Ga-doped monoclinic Hf0.5Zr0.5O2 (P21/c) with Ga on 6.25% of cation sites and charge-compensating vacancies on 1.56% of O sites, film constrained in plane to the (001) net of the polar phase, biaxially strained by -2%, own lowest-energy orientation, alloy modeled by one Hf15Zr15Ga2O63 SQS / DFT (LDA) (remark: not checked against measurements) / mean static permittivity (at fixed strain) 17.8 / static permittivity normal to the film (at fixed strain, with its long axis along the film's normal and its twofold axis in the film's plane) 15.4 / mean optical permittivity 5.12 / lowest principal static permittivity (at fixed strain) 15.0 / middle principal static permittivity (at fixed strain) 18.6 / highest principal static permittivity (at fixed strain) 19.8
monoclinic (P21/c) ZrO2 with Y on 6.25% of the cation sites, Ge on 3.12% of the cation sites and compensating vacancies on 1.56% of the O sites, stress-free, one quasi-random Zr29Y2GeO63 cell / r2SCAN+rVV10 / mean static permittivity (at fixed strain) 19.3 / lowest principal static permittivity (at fixed strain) 16.2 / middle principal static permittivity (at fixed strain) 20.1 / highest principal static permittivity (at fixed strain) 21.6
tetragonal (P42/nmc) HfO2 with Sr on 3.12% of the cation sites and compensating vacancies on 1.56% of the O sites, clamped to the polar phase's (111) plane at +1% biaxial strain, in its own lowest orientation, one quasi-random Hf31SrO63 cell / DFT (r2SCAN) (remark: the same calculation in r2SCAN+rVV10 missed its lab check; the tetragonal cell is distorted, and is tetragonal only on average) / mean static permittivity (at fixed strain) 27.7 / static permittivity normal to the film (at fixed strain, with its fourfold axis at about 55° to the film's normal) 24.1 / lowest principal static permittivity (at fixed strain) 21.0 / middle principal static permittivity (at fixed strain) 26.1 / highest principal static permittivity (at fixed strain) 36.0
tetragonal (P42/nmc) Hf0.5Zr0.5O2 with Ga on 12.5% of the cation sites and compensating vacancies on 3.12% of the O sites, clamped to the polar phase's (111) plane at +2% biaxial strain, in its own lowest orientation, one quasi-random Hf14Zr14Ga4O62 cell / r2SCAN+rVV10 (remark: this method missed its lab check; the tetragonal cell is distorted, and is tetragonal only on average) / mean static permittivity (at fixed strain) 30.7 / static permittivity normal to the film (at fixed strain, with its fourfold axis at about 55° to the film's normal) 30.9 / lowest principal static permittivity (at fixed strain) 20.2 / middle principal static permittivity (at fixed strain) 32.2 / highest principal static permittivity (at fixed strain) 39.7
tetragonal P42/nmc phase of Hf0.5Zr0.5O2 with Gd (3.12% of cation sites) and Ga (3.12% of cation sites), charge-balanced by vacancies on 1.56% of the O sublattice, no applied stress, one SQS realization with cell contents Hf15Zr15GdGaO63 / DFT (LDA) (remark: the same calculation in r2SCAN+rVV10 missed its lab check) / mean static permittivity (at fixed strain) 41.5 / lowest principal static permittivity (at fixed strain) 20.4 / middle principal static permittivity (at fixed strain) 50.3 / highest principal static permittivity (at fixed strain) 53.7
layered Ruddlesden-Popper perovskite Sr5Ti4O13, (001) film at 0% biaxial strain, space group Ccc2, the ideal Ruddlesden-Popper cell's axes a ≤ b, single domain at 0 K and fixed strain / DFT-PBEsol (remark: the same calculation in r2SCAN+rVV10 missed its lab check; functionals disagree on whether it's polar; the cell is polar, so this may be a frozen ferroelectric's response) / mean static permittivity 1280 / static permittivity normal to the film 51.3 / static permittivity along a 1900 / static permittivity along b 1900 / static permittivity along c 51.3
perovskite CaTiO3 with 1 Ti replaced by Ge in a supercell of 8 formula units, SG P-1, relaxed to stress = 0, a_pc ≤ b_pc ≤ c_pc, 1 domain, 0 K, const. strain / DFT (LDA) (remark: the same calculation in r2SCAN+rVV10 missed its lab check; functionals disagree over twofold along one direction; r2SCAN+rVV10 overestimates undoped CaTiO3's permittivity) / mean static permittivity 118 / static permittivity along a 102 / static permittivity along b 125 / static permittivity along c 128
rutile TiO2 with 2 Ti replaced by Ga and 1 oxygen vacancy in a supercell of 8 formula units, (110) film with in-plane lattice fixed to MoO2, most favorable arrangement found, P1 symmetry, a ≤ b in the ideal rutile frame, one domain, fixed-cell response at 0 K / DFT-PBEsol (remark: the same calculation in r2SCAN+rVV10 missed its lab check; for one orientation of the dopants; the cell is polar, so this may be a frozen ferroelectric's response; undoped rutile TiO2 comes out much too soft) / mean static permittivity 46.5 / static permittivity normal to the film 36.3 / static permittivity along a 53.2 / static permittivity along b 50.4 / static permittivity along c 35.9
monoclinic (P21/c) HfO2 with uncompensated vacancies on 3.12% of the O sites, clamped to the polar phase's (111) plane at 0% biaxial strain, in its own lowest orientation, Hf32O62 cell / DFT (LDA) (remark: not checked against measurements; the monoclinic phase is strongly distorted) / mean static permittivity (at fixed strain) 22.7 / static permittivity normal to the film (at fixed strain, with its long axis at about 55° to the film's normal, its twofold axis at about 55° to the film's normal and the normal within its acute angle) 19.8 / mean optical permittivity 5.52 / lowest principal static permittivity (at fixed strain) 15.7 / middle principal static permittivity (at fixed strain) 21.6 / highest principal static permittivity (at fixed strain) 30.8
m-ZrO2 (P21/c), in-plane lattice fixed to the polar phase's (011) plane at +1% biaxial strain, most stable orientation of this phase / DFT-PBEsol (remark: not checked against measurements) / mean static permittivity (at fixed strain) 22.4 / static permittivity normal to the film (at fixed strain, with its long axis in the film's plane and its twofold axis at about 45° to the film's normal) 24.8 / mean optical permittivity 5.38 / lowest principal static permittivity (at fixed strain) 17.2 / middle principal static permittivity (at fixed strain) 24.8 / highest principal static permittivity (at fixed strain) 25.1
anatase-type TiO2, (001) film, +2% epitaxial strain, I41/amd phase, ideal anatase axes, a ≤ b, monodomain, at constant strain and T = 0 K / DFT-PBEsol (remark: the same calculation in r2SCAN+rVV10 missed its lab check) / mean static permittivity 97.8 / static permittivity normal to the film 28.3 / static permittivity along a 133 / static permittivity along b 133 / static permittivity along c 28.3
polar o-phase ZrO2 (Pca2_1) doped with Al on 6.25% of cation sites, with 1.56% of the O sites vacant for charge compensation and a further 1.56% vacant uncompensated, no applied stress, one SQS realization with cell contents Zr30Al2O62 / DFT (LDA) (remark: not checked against measurements) / mean static permittivity (at fixed strain) 26.5 / mean optical permittivity 5.71 / static permittivity along the long axis a (at fixed strain) 21.5 / static permittivity along b (at fixed strain) 27.3 / static permittivity along the polar axis c (at fixed strain) 30.8